DFT results

an isolated neutral Lu–Re atom pair (lowest-energy electronic state found) was studied in scalar-relativistic r2SCAN, where its highest occupied orbital energy (0.9 Å apart) equals -5.21 eV, its highest occupied orbital energy (1 Å apart) equals -4.66 eV, its highest occupied orbital energy (1.1 Å apart) equals -4.32 eV, its highest occupied orbital energy (1.2 Å apart) equals -4.13 eV, its highest occupied orbital energy (1.3 Å apart) equals -4.09 eV and its highest occupied orbital energy (1.4 Å apart) equals -3.79 eV.